DFT results

Co3MnF12 (space group P-1)
functional: HSE
theoretical band gap: 3.25 eV

CuHgSi3As5 (space group P1, no. 1)
functional: r²SCAN
atomic volume: 21.9 Å³ per atom

Rb3TaS4 (space group Pnma, no. 62)
functional: r2SCAN+rVV10
atomic volume: 31.5 Å³ per atom

NiMnTiO4 (space group Imma, no. 74)
functional: r2SCAN+U
ρ_calc: 4.84 g/cm^3
energy relative to the most stable decomposition products: 18 meV/atom